Calculated properties

Task: estimate the DD-PBE0 on r2SCAN geometries result for an extra Y atom in amorphous fluorosilicate glass (SiOF) with 7% F (E_F at midgap) (remark: not checked against measurements; the glass is a bond-switching model).
Answer: equilibrium charge state 1 e

Task: estimate the HSE06 on r2SCAN geometries result for V substituting for Si at the C-core vacancy-type Frank partial dislocation in SiC in No. 186 (4H polytype, b = 1/4[0001], line direction ⟨11-20⟩, fault plane (0001), lowest-energy core found, one defect every 12.3 Å along the line) (remark: not checked against measurements).
Answer: stable q (core site, E_F − E_V = E_g/2) 0.00 e, most stable charge state in the bulk with the Fermi level at mid-gap 0.00 e, core-site defect level (+1/0) above bulk E_v 0.83 eV, core-site defect level (0/-1) above bulk E_v 1.64 eV, (+1/0) transition level above the bulk valence band maximum for the defect in bulk material 1.05 eV and (0/-1) transition level above the bulk valence band maximum for the defect in bulk material 1.96 eV

Task: estimate the PBEsol on r2SCAN geometries result for an excess Mo atom in BPSG with B:P:Si = 3:2:14 (E_F at midgap) (remark: not checked against measurements; the glass is a bond-switching model; no lower charge was tried).
Answer: equilibrium charge state 0.00 e

Task: estimate the HSE06 on r2SCAN geometries result for O on Si's site at the Lomer edge dislocation in Si in Fd-3m (Burgers vector 1/2⟨110⟩, line along ⟨110⟩, glide plane (001), core structure: 5/7 ring, one defect per 15.4 Å of line) (remark: not checked against measurements; the crystal between the cell's cores is strongly sheared).
Answer: stable q (core site, E_F − E_V = E_g/2) 0.00 e, most stable charge state in the bulk with the Fermi level at mid-gap 0.00 e and (0/-1) transition level above the bulk valence band maximum for the defect in bulk material 0.81 eV

Q: What does HSE06 on r2SCAN geometries give for Be on Ga's site at the As core of the Frank partial of vacancy type in GaAs in F-43m (Burgers vector 1/3⟨111⟩, line along ⟨110⟩, fault plane (111), lowest core structure found, one defect per 16.0 Å of line) (remark: not checked against measurements)?
A: The stable q (core site, E_F − E_V = E_g/2) is -1 e and the most stable charge state in the bulk with the Fermi level at mid-gap is -1 e.

Q: What does HSE06 on r2SCAN geometries give for Zn_i at the Al-terminated core of the 90° Shockley partial in AlAs in No. 216 (Burgers vector 1/6⟨112⟩, line along ⟨110⟩, glide plane (111), core structure: glide set, with the double-period reconstruction, one defect per 16.1 Å of line) (remark: not checked against measurements)?
A: The stable q (core site, E_F − E_V = E_g/2) is 2 e, the most stable charge state in the bulk with the Fermi level at mid-gap is 2 e and the (+2/0) transition level above the bulk valence band maximum for the defect in bulk material is 1.34 eV.

Task: estimate the HSE06 on r2SCAN geometries result for interstitial Y in a-Si:H with 10 at.% H (E_F at midgap) (remark: not checked against measurements; a learned potential made the glass).
Answer: equilibrium charge state 1 e